Computed values

Calculations on triclinic C4H4TlI3N2 (P-1) with PET-MAD-S 1.6+D3(BJ) (machine-learned potential) (remark: without LO-TO splitting) yield a highest-frequency Γ mode without LO–TO splitting of 3176 cm-1.
Calculations on SbNi2GaO6 (R3) with PBEsol (remark: without LO-TO splitting) yield a highest-frequency Γ mode without LO–TO splitting of 632 cm-1.
Calculations on tetragonal titanium cobalt silicide (Ti2CoSi2) (P4/mbm) with SevenNet-0 (machine-learned potential) (remark: without LO-TO splitting) yield a highest-frequency Γ mode without LO–TO splitting of 431 cm-1.
With HSE03, we obtain for tetragonal W3Ag2Ni intermetallic (P4/mmm) (remark: without LO-TO splitting) a highest-frequency Γ mode without LO–TO splitting of 203 cm-1.
Calculations on cubic rubidium niobium iodide (Rb2NbI6) (Fm-3m) with AM05 (remark: without LO-TO splitting) yield a highest-frequency Γ mode without LO–TO splitting of 184 cm-1.
With MACE-MPA-0 (machine-learned potential), we obtain for Sn2InTe4 (P2/m) (remark: without LO-TO splitting) a highest-frequency Γ mode without LO–TO splitting of 133 cm-1.
With MACE-MPA-0+D3(BJ) (machine-learned potential), we obtain for In2TeSe (P-6m2) (remark: without LO-TO splitting) a highest-frequency Γ mode without LO–TO splitting of 206 cm-1.
With PBEsol, we obtain for tetragonal TiNb4 intermetallic (I4/m) (remark: without LO-TO splitting) a highest-frequency Γ mode without LO–TO splitting of 189 cm-1.